When a Zn atom (bonded to 5 O; to 4 O without the defect; 2.09 Å from the defect) at an O vacancy (charge +2; the missing O was bonded to 1 In and 3 Zn; nearest metals Zn at 2.1 Å, In at 2.2 Å, Zn at 2.3 Å, Zn at 2.4 Å and In at 3.4 Å) in a-InZnO (In:Zn = 1:3) is calculated with LAK on r²SCAN geometries (remark: such values missed their lab check; a learned potential made the glass; includes a lasting rearrangement of the glass), the nuclear quadrupole coupling constant C_Q of ⁶⁷Zn is -23.5 MHz.
When an H on metal at interstitial H (charge -1) in amorphous InGaZnO4 of low density (5.53 g/cm³) is calculated with HSE06 on r²SCAN geometries (remark: such values missed their lab check, which had only other elements; a learned potential made the glass; some sites include a lasting rearrangement of the glass; most sites probably have a lower form), the unsigned quadrupolar coupling C_Q of the ²H nucleus, average of 31 sites is 0.059 MHz, the smallest absolute ²H quadrupole coupling constant C_Q among 31 sites is 0.029 MHz, the maximum magnitude of the ²H quadrupolar coupling constant C_Q over 31 sites is 0.087 MHz, the 1σ variation over 31 sites in the unsigned ²H NMR quadrupolar coupling C_Q is 0.016 MHz, the size of the quadrupole coupling C_Q of ²H (mean over the 3 sites where it's bonded to 1 Ga) is 0.082 MHz and the size of the quadrupole coupling C_Q of ²H (mean over the 3 sites where it's bonded to 1 Ga and 1 Zn) is 0.071 MHz.
When an m-Hf0.5Zr0.5O2 (001) slab in vacuum (P21/c, 6 cation layers) (alternating Hf and Zr planes, 2 O adsorbed as peroxide on each surface per 27 Å² cell) is calculated with r²SCAN+rVV10 (remark: not checked against measurements), the ⟨M–O⟩ bond length of 3-coordinated O at the lower-vacuum-level termination is 2.06 Å, the average Bader charge of O bonded to 3 cations at the surface with the lower vacuum level is -1.28 e, the ⟨M–O⟩ bond length of 4-coordinated O at the lower-vacuum-level termination is 2.24 Å, the average Bader charge of O bonded to 4 cations at the surface with the lower vacuum level is -1.36 e, the mean bond length of peroxide O bound to 1 cation (at the face with the lower vacuum level) is 2.01 Å and the mean Bader charge of peroxide O bound to 1 cation (at the face with the lower vacuum level) is -0.52 e.
We ran ωB97M-V//ωB97X-D3(BJ) on the gas-phase dissociative electron attachment e⁻ + TaO2Br → TaOBr + O⁻ (remark: not checked against measurements; a ground state's spin is unsure) and found that its minimum energy thermochemically required for the reaction at 0 K is 5.44 eV.
When the reaction N-H* + MoO2Cl2 → N-MoO2Cl* + HCl at a full inhibitor layer of trichloro(propyl)silane (bound by Si(nPr)Cl3 + H* → SiC3H7Cl2* + HCl; 2.6 per nm²) on amorphous Si3N4, surface groups: 4.3 NH2/nm² + 4.3 NH/nm² (1.16 nm² supercell, gas pressure 10 Pa) is calculated with transition-state theory on r²SCAN+rVV10 (remark: not checked against measurements; from a constrained structure, not a true saddle; its edge-sharing tetrahedra may be unusually reactive; one patch of a glass that a learned potential made; the products lie above the transition state; the slab has a lower form; with estimated vibrations), the log10(net TOF / s⁻¹) at 250 °C, without competing reactions is -4.8, the log10(net TOF / s⁻¹) at 400 °C, without competing reactions is -3.8 and the log10(net TOF / s⁻¹) at 550 °C, without competing reactions is -3.1.
We ran GGA-PBEsol on monoclinic (P21/c) Hf0.5Zr0.5O2 with Y on 6.25% and Ti on 3.12% of cation sites and compensating vacancies on 1.56% of O sites (zero stress, one Zr15Hf14Y2TiO63 special quasirandom structure (SQS)) and found that its orientationally averaged static dielectric constant, clamped cell is 19.5, its smallest principal component of the clamped static dielectric tensor is 16.7, its intermediate principal component of the static permittivity tensor (clamped) is 20.0 and its largest eigenvalue of the static dielectric tensor at fixed strain is 21.8.
We ran r²SCAN+rVV10 on the reaction Ti-O + H2O → Ti-OH + H-O of one molecule with one Ti-O bond in a-TiO2 (one bond chosen for a low-lying TS, d(Ti–O) = 1.92 Å, ∠Ti–O–Ti = 105° and 114° from this bond, 5 O on the attacked Ti, 3 Ti on the leaving O) (remark: barely checked against measurements; a learned potential made the glass; other bonds change too; probably about 0.2 eV too low, to judge by coupled cluster on molecules; the search is unsure in glasses with a metal; the attacked bond doesn't fully break) and found that its transition state energy ETS (referenced to the free gas and pristine glass) is -0.45 eV and its energy barrier relative to the most stable pre-reaction complex at the bond is 0.59 eV.
We ran ωB97M-V//ωB97X-D3(BJ) on the gas-phase dissociative ionization e⁻ + V(NEtMe)4 → V(NEtMe)3⁺ (rearranged) + NEtMe + 2 e⁻ (remark: not checked against measurements) and found that its minimum energy thermochemically required for the reaction at 0 K is 8.60 eV.
When a Pt atom (bonded to 5 C, and to O of the surface) of intact adsorbed Pt(MeCp)Me3 on Ru(0001)-(2×2) with 0.25 ML of O in hcp sites (surface concentration Γ = 0.99 nm⁻²) is calculated with r²SCAN ΔSCF on r²SCAN+rVV10 geometries (remark: not checked against measurements; partly dissociated, with a bond stretched by over 18%; less sure for a transition metal in a compound), the core-level Pt 4f7/2 binding-energy shift (relative to Pt bonded to 8 C in gaseous Pt(MeCp)Me3, after adding the adsorbate-free surface's work function) is -0.69 eV, the initial-state part of the Pt 4f7/2 shift (relative to Pt bonded to 8 C in gaseous Pt(MeCp)Me3, after adding the adsorbate-free surface's work function) is 1.70 eV and the final-state (screening) part of the Pt 4f7/2 shift (relative to Pt bonded to 8 C in gaseous Pt(MeCp)Me3, after adding the adsorbate-free surface's work function) is -2.39 eV.
We ran RPBE on rescaled PBEsol geometries on a free-standing 1.95 nm diameter [110] nanowire of Pt (Fm-3m) (55 atoms per repeat) and found that its DOS at EF is 2.12 states/(eV atom).
When gaseous SbEtCl2 (name: dichloro(ethyl)antimony) is calculated with CCSD(T)//ωB97X-D3(BJ) (remark: not checked against measurements), the ionisation energy (vertical) is 9.47 eV, the adiabatic IP is 9.10 eV, the adiabatic electron affinity is 1.55 eV and the vertical detachment energy (VDE) of the anion is 3.21 eV.
When V_O defect in the interface region of a-ZrO2 on a-Al2O3 (a-Al2O3 side, 3.0 Å from interface 1, site with 3 Al nearest neighbors) is calculated with HSE06 hybrid DFT (remark: one site in one model; a metastable level; this method missed its lab check; includes rebonding), the vertical defect level above the valence band edge of amorphous ZrO2, charge state 0 to +1 is 2.21 eV, the lattice relaxation energy following the vertical 0 → +1 transition is 1.68 eV and the 1D configuration coordinate offset ΔQ, charge states +1/0 is 6.8 amu^½ Å.
When the band of the bend of CH bonded to two C (the 5th highest in wavenumber of 8 such; 2 modes per cell) at the reacting site after the step aniline → NHPh* + H* (aniline dissociates at a bond to H) on bare (111)-oriented Cu (0.9 nm² supercell) is calculated with r²SCAN+rVV10 (remark: not checked against measurements; the product may have lower forms), the IR intensity per cell from the dynamic dipole normal to the surface is 0.0 km/mol.
We ran r²SCAN on RPBE geometries on Ge at an Co lattice site, (0001)⟨11-20⟩ edge dislocation, in Co (cobalt) (No. 194) (1/3⟨11-20⟩(0001) slip system, line direction ξ = ⟨1-100⟩, 1 defect per 8.7 Å of line length) (remark: this method missed its lab check in other metals; this method wrongly puts fcc cobalt below hcp) and found that its defect–dislocation binding energy, positive for attraction is -0.10 eV.
When a stack of orthorhombic HfO2(100) on amorphous SiO2 (at interface 2) is calculated with HISS (remark: one small model of the interface; the same calculation in HSE06 missed its lab check), the valence band offset (VBM of orthorhombic HfO2 less that of amorphous SiO2) is 0.45 eV and the conduction band offset (CBM of amorphous SiO2 less that of orthorhombic HfO2) is 1.18 eV.
When perovskite SrTiO3 with 4 Ti replaced by Sn in a supercell of 8 formula units (one special quasirandom structure, stress-free geometry, space group P1, pseudocubic a ≤ b ≤ c, mechanically clamped single domain at 0 K) is calculated with DFT-LDA (remark: the same calculation in r2SCAN+rVV10 missed its lab check; the cell is polar, so this may be a frozen ferroelectric's response; omits the quantum motion that keeps real SrTiO3 non-polar), the relative permittivity εr in the a direction from the D–E chord between ±1 MV/cm is 70.5, the field-induced polarization along a at 1 MV/cm (stiffer sense) is 5.29 μC cm⁻², the stored energy density ∫E dP from 0 to 1 MV/cm along a, in the stiffer sense is 2.22 J/cm³, the induced polarization along the a axis at 1 MV/cm for the softer field polarity is 7.01 μC cm⁻² and the dielectric energy density under 1 MV/cm applied in the more polarizable sense along a is 2.76 J/cm³.
When the defect pair of ruthenium and off-center fluorine, each replacing one aluminum atom, in Al (aluminum) (No. 225) (supercell of 108 sites, pair distance 3.37 Å, ideal sites 3.99 Å apart, 2 shared host neighbours, F with 3 neighbouring Al) is calculated with r2SCAN meta-GGA, the V_rel(pair) − ΣV_rel(isolated defects) is 0.8 Å3, the max. displacement of a matrix atom is 0.18 Å, the Bader charge on Ru is -3.15 e, the shortest Ru-Al interatomic distance is 2.72 Å, the off-centre shift of ruthenium relative to its lattice site is 0.03 Å and the Bader charge on F is -1.04 e.
We ran r²SCAN+rVV10 on the coincidence interface of Ir(111) with β-Si3N4(0001) (coincidence-site match of 25:3 surface cells, θ = 30°, Si3N4 strain 3.2%, 3.2%) (remark: not checked against measurements; an idealized interface) and found that its work of separation for cleavage within the Ir, with its interfacial layer left attached is 5.07 J m⁻².
When the tetragonal (P42/nmc) phase of Hf0.5Zr0.5O2 doped with Nd on 12.5% of cation sites, with 3.12% of the O sites vacant for charge compensation (zero stress, one Hf14Zr14Nd4O62 special quasirandom structure (SQS)) is calculated with GGA-PBEsol (remark: the same calculation in r2SCAN+rVV10 missed its lab check), the ΔE vs. Pca2_1 is -19.4 meV per formula unit.
We ran transition-state theory on r²SCAN+rVV10 on HfCl4 adsorbed on a full inhibitor layer of ethanol (bound by EtOH → C2H5O* + ½ H2; 6.7 per nm²), less one molecule per cell, on clean TiN(100) surface (1.78 nm² supercell, gas pressure 10 Pa) (remark: not checked against measurements; it binds more strongly between the inhibitors; with estimated vibrations) and found that its log10(θ) at adsorption-desorption equilibrium for the intact molecule, 250 °C, reactions ignored is -8.3.
We ran scalar-relativistic PBE0 on the H–Ni pair (neutral atoms, isolated) (head-on impact, CM-frame energies, lowest electronic state obtained) (remark: not checked against measurements) and found that its distance of closest approach at 1000 eV is 0.1566 Å and its distance of closest approach at 3000 eV is 0.0781 Å.
We ran rev-vdW-DF2 on CH2CHCHCH* → CH2CHCHC* + H* on Rh(111) (remark: this method missed its lab check) and found that its Ea from the adsorbed reactant is 0.39 eV.
When the reaction TaCp(CO)* → Ta(Cp)* + CO* on N-terminated ε-TaN(10-11) is calculated with r²SCAN+rVV10//rev-vdW-DF2 (remark: this method puts whole depositions too far uphill), the energy of reaction with all species adsorbed separately is 1.14 eV.
We ran r²SCAN+rVV10 on a shorted capacitor of wurtzite GaN (0001) between Ta(110) electrodes (8 cation planes thick, bcc Ta strained to fit the film, single domain, at the interface that the polarization points toward) (remark: not checked against measurements; an interface reacted; the film reconstructed here) and found that its interfacial separation (outermost film cations to first electrode plane) is 2.65 Å, its first-layer buckling of the electrode is 0.71 Å, its net Bader charge on the half of the electrode adjacent to the interface is 11.01 e/nm², its ⟨q_Bader⟩ of the film's outermost N atoms is -1.60 e and its maximum height of the film's N atoms above its outermost cation plane is 2.85 Å.